Calculated properties

non-crystalline In-Zn oxide of metal composition In:Zn = 2:1, In atom (neighbours O at 2.16, 2.23, 2.23, 2.27 and 2.31 Å; H at 1.86 Å; nearest metal Zn at 3.19 Å; 1.86 Å from the defect) at an O vacancy holding two H (charge +2; as one H on metal and a hydroxyl; the missing O was bonded to 2 In and 2 Zn; nearest metals Zn at 2.2 Å, In at 2.2 Å, Zn at 2.3 Å, In at 2.6 Å and In at 2.9 Å) by r²SCAN (remark: not checked against measurements; a learned potential made the glass; includes a lasting rearrangement of the glass; without the cell's charged background, about 0.2 eV higher per unit of positive charge; with the core hole its sign may differ) => In 1s XPS binding energy shift (initial-state approximation) referenced to the mean of all In sites in the defect-free film 0.09 eV, In 1s binding energy shift in the initial-state approximation, relative to the same atom without the defect -0.02 eV
non-crystalline In-Zn oxide of metal composition In:Zn = 1:1, In atom (bonded to 6 O; 3.48 Å from the defect) at an O vacancy holding one H (charge +1; as H on metal; the missing O was bonded to 2 In and 2 Zn; nearest metals Zn at 1.9 Å, In at 2.1 Å, Zn at 2.6 Å, In at 3.0 Å and In at 3.6 Å) by r²SCAN (remark: not checked against measurements; a learned potential made the glass; without the cell's charged background, about 0.2 eV higher per unit of positive charge; with the core hole its sign may differ) => In 1s XPS binding energy shift (initial-state approximation) referenced to the mean of all In sites in the defect-free film 0.44 eV, In 1s binding energy shift in the initial-state approximation, relative to the same atom without the defect -0.06 eV
non-crystalline In-Zn oxide of metal composition In:Zn = 5:1, In atom (bonded to 5 O; 3.80 Å from the defect) at interstitial H (charge -1; as H on metal; nearest metals In at 1.9 Å, In at 2.0 Å, In at 2.9 Å, Zn at 3.1 Å and Zn at 3.4 Å) by r²SCAN (remark: not checked against measurements; a learned potential made the glass; usually not the lowest form at this charge; without the cell's charged background, about 0.2 eV higher per unit of positive charge; with the core hole its sign may differ) => In 1s XPS binding energy shift (initial-state approximation) referenced to the mean of all In sites in the defect-free film 0.11 eV, In 1s binding energy shift in the initial-state approximation, relative to the same atom without the defect 0.11 eV
amorphous indium gallium zinc oxide with an atomic ratio of In:Ga:Zn = 1:3:6, In atom (with a share of the trapped electrons; neighbours O at 2.15, 2.25, 2.27 and 2.55 Å; nearest metal Zn at 2.73 Å; 1.64 Å from the defect) at an O vacancy with one H 3.6 Å away (charge -1; as H on metal; the missing O was bonded to 4 Zn; the metals nearest to the vacant site are Zn at 1.6 Å, In at 1.6 Å, Zn at 1.9 Å, Zn at 3.3 Å and Zn at 3.5 Å) by r²SCAN (remark: not checked against measurements; a learned potential made the glass; metals trap two of the electrons, and in HSE06 such forms are almost never as stable as charge +1; without the cell's charged background, about 0.2 eV higher per unit of positive charge; with the core hole its sign may differ) => In 1s XPS binding energy shift (initial-state approximation) referenced to the mean of all In sites in the defect-free film 0.42 eV, In 1s binding energy shift in the initial-state approximation, relative to the same atom without the defect 0.65 eV
amorphous indium gallium zinc oxide with an atomic ratio of In:Ga:Zn = 2:3:1, In atom (bonded to 5 O; to 6 O without the defect; 3.99 Å from the defect) at an O vacancy (charge 0; the missing O was bonded to 1 In, 2 Ga and 1 Zn; nearest metals In at 1.6 Å, Ga at 1.7 Å, Ga at 2.3 Å, Zn at 2.8 Å and Ga at 3.4 Å) by r²SCAN (remark: not checked against measurements; a learned potential made the glass; with the core hole its sign may differ) => In 1s XPS binding energy shift (initial-state approximation) referenced to the mean of all In sites in the defect-free film 0.01 eV, In 1s binding energy shift in the initial-state approximation, relative to the same atom without the defect -0.01 eV
amorphous In-Ga-Zn oxide (In:Ga:Zn = 2:1:2), In atom (bonded to 5 O; 3.99 Å from the defect) at an O vacancy (charge +2; the missing O was bonded to 1 In and 3 Zn; nearest metals Zn at 1.9 Å, Zn at 2.4 Å, Zn at 2.4 Å, In at 2.6 Å and Zn at 3.1 Å) by r²SCAN (remark: not checked against measurements; a learned potential made the glass; without the cell's charged background, about 0.2 eV higher per unit of positive charge; with the core hole its sign may differ) => In 1s XPS binding energy shift (initial-state approximation) referenced to the mean of all In sites in the defect-free film 0.72 eV, In 1s binding energy shift in the initial-state approximation, relative to the same atom without the defect 0.19 eV
amorphous indium gallium zinc oxide with an atomic ratio of In:Ga:Zn = 3:1:2, In atom (bonded to 6 O; 3.93 Å from the defect) (the lower in shift of 2 such) at an O vacancy with one H 2.8 Å away (charge -1; as H on metal; the missing O was bonded to 2 In, 1 Ga and 1 Zn; the metals nearest to the vacant site are In at 1.5 Å, In at 2.1 Å, Zn at 2.2 Å, Ga at 2.2 Å and Ga at 3.4 Å) by r²SCAN (remark: not checked against measurements; a learned potential made the glass; metals trap two of the electrons, and in HSE06 such forms are almost never as stable as charge +1; without the cell's charged background, about 0.2 eV higher per unit of positive charge; with the core hole its sign may differ) => In 1s XPS binding energy shift (initial-state approximation) referenced to the mean of all In sites in the defect-free film -0.07 eV, In 1s binding energy shift in the initial-state approximation, relative to the same atom without the defect 0.09 eV
non-crystalline In-Zn oxide of metal composition In:Zn = 1:2, In atom (bonded to 6 O; to 5 O without the defect; 3.86 Å from the defect) at interstitial H (charge -1; as a hydroxyl; nearest metals Zn at 2.5 Å, Zn at 2.5 Å, In at 2.7 Å, In at 2.9 Å and Zn at 3.0 Å) by r²SCAN (remark: not checked against measurements; a learned potential made the glass; it may ionize in a larger cell; metals trap two of the electrons, and in HSE06 such forms are almost never as stable as charge +1; includes a lasting rearrangement of the glass; without the cell's charged background, about 0.2 eV higher per unit of positive charge; with the core hole its sign may differ) => In 1s XPS binding energy shift (initial-state approximation) referenced to the mean of all In sites in the defect-free film 0.07 eV, In 1s binding energy shift in the initial-state approximation, relative to the same atom without the defect -0.16 eV
amorphous indium gallium zinc oxide with an atomic ratio of In:Ga:Zn = 3:1:1, In atom (bonded to 4 O; to 5 O without the defect; 2.43 Å from the defect) at an O vacancy (charge 0; the missing O was bonded to 4 In; nearest metals In at 1.8 Å, In at 2.1 Å, In at 2.4 Å, In at 2.6 Å and In at 3.8 Å) by r²SCAN (remark: not checked against measurements; a learned potential made the glass; with the core hole its sign may differ) => In 1s XPS binding energy shift (initial-state approximation) referenced to the mean of all In sites in the defect-free film 0.71 eV, In 1s binding energy shift in the initial-state approximation, relative to the same atom without the defect 0.39 eV
non-crystalline In-Ga oxide of metal composition In:Ga = 1:2, In atom (bonded to 7 O; to 6 O without the defect; 2.65 Å from the defect) at interstitial H (charge +1; as a hydroxyl; nearest metals Ga at 2.3 Å, In at 2.7 Å, Ga at 3.1 Å, In at 3.3 Å and Ga at 3.3 Å) by r²SCAN (remark: not checked against measurements; a learned potential made the glass; without the cell's charged background, about 0.2 eV higher per unit of positive charge; with the core hole its sign may differ) => In 1s XPS binding energy shift (initial-state approximation) referenced to the mean of all In sites in the defect-free film 0.28 eV, In 1s binding energy shift in the initial-state approximation, relative to the same atom without the defect 0.17 eV
am-In2O3, In atom (bonded to 6 O; 2.73 Å from the defect) (the lower in shift of 2 such) at interstitial H (charge -1; as a hydroxyl; nearest metals In at 2.6 Å, In at 2.7 Å, In at 2.7 Å, In at 2.7 Å and In at 2.9 Å) by r²SCAN (remark: not checked against measurements; a learned potential made the glass; it may ionize in a larger cell; metals trap two of the electrons, and in HSE06 such forms are almost never as stable as charge +1; without the cell's charged background, about 0.2 eV higher per unit of positive charge; with the core hole its sign may differ) => In 1s XPS binding energy shift (initial-state approximation) referenced to the mean of all In sites in the defect-free film 0.10 eV, In 1s binding energy shift in the initial-state approximation, relative to the same atom without the defect 0.15 eV
amorphous indium gallium zinc oxide with an atomic ratio of In:Ga:Zn = 1:1:2, In atom (neighbours O at 2.07, 2.12, 2.15, 2.22, 2.26 and 2.52 Å; nearest metal Zn at 3.12 Å), quenched structure 8, no defects by r²SCAN (remark: not checked against measurements; a learned potential made the glass) => In 1s XPS binding energy shift (initial-state approximation) referenced to the mean of all In sites in the defect-free film -0.04 eV